First-principles data

crystal & symmetry & case & method & remark & result \\
\hline
indium(III) phosphide & F$\bar{4}$3m, #216 & periodically ordered alloy containing 1 Be_In per 8 In lattice sites, charge-neutral In$_7$BeP$_8$ cell with F$\bar{4}$3m symmetry, under [111] uniaxial tensile stress, remaining stresses zero & DFT (r2SCAN) & - & shortest Be-P distance (among the unstrained crystal's neighbours, at the highest stress) 2.16 Å; longest Be-P distance (among the unstrained crystal's neighbours, at the highest stress) 3.78 Å; shortest In-P distance (among the unstrained crystal's neighbours, at the highest stress) 2.52 Å; longest In-P distance (among the unstrained crystal's neighbours, at the highest stress) 2.96 Å \\
ScF$_3$(100) surface at a six-coordinate site & - & reaction Sc(Me2amd)* + F* + H(Me2amd)(g) → Sc(Me2amd)2* + HF(g) (Me2amd = N,N'-dimethylacetamidinate) at a top Sc atom (originally bonded to 6 F), 1.62 nm² surface cell & ωB97M-V//r2SCAN+rVV10 & not checked against measurements; a state may be metastable & reaction energy of the ligand's uptake 0.76 eV \\